{"compound": "α-cristobalite SiO2(101) with 4.9 single silanols per nm²", "system": "C atom (in C2H6O2Sb; bonded to 2 H, O and C) of the adsorbed product of the step O-Sb(OEt)2* + H2O → O-Sb(OH)(OEt)* + EtOH (earlier: Sb(OEt)3 binds at O-H and loses OEt as EtOH), coverage 0.61 per nm²", "method": "PBEsol ΔSCF on r2SCAN+rVV10 geometries", "remark": "not checked against measurements; the product may have lower forms; less sure, as electrons probably drifted into a level that the hole pulls down", "core-level C 1s binding-energy shift (relative to C bonded to 2 H, O and C in gaseous Sb(OEt)3) [eV]": 0.56}